- SnTiS$_2$Se$_2$ in P$\bar{3}$m1: rVV10 (remark: without LO-TO splitting) ω$_{max}$(Γ) 296 cm⁻¹
- Y2H2ClI3 in P3m1: rVV10 (remark: without LO-TO splitting) ω$_{max}$(Γ) 970 cm⁻¹
- GeSeS in P2/m, with the lattice vectors of SiSeS: r²SCAN+D3(BJ) (remark: without LO-TO splitting) ω$_{max}$(Γ) 385 cm⁻¹
- Ga$_2$Zn$_2$CaN$_4$ in Cm: PBEsol (remark: without LO-TO splitting) ω$_{max}$(Γ) 727 cm⁻¹
- Hf$_2$SrBaO$_6$ in R3: r2SCAN (remark: without LO-TO splitting) ω$_{max}$(Γ) 674 cm⁻¹
- CrZr$_2$N in R$\bar{3}$m: PBEsol (remark: without LO-TO splitting) ω$_{max}$(Γ) 505 cm⁻¹
- Ag2ZnSiS4 in Pc, -1.5% biaxial strain in the (010) plane: r2SCAN (remark: without LO-TO splitting) ω$_{max}$(Γ) 521 cm⁻¹
- SO$_3$ in P2$_1$/c, (010) biaxial strain, ε = +1%: r²SCAN+D3(BJ) (remark: without LO-TO splitting) ω$_{max}$(Γ) 1526 cm⁻¹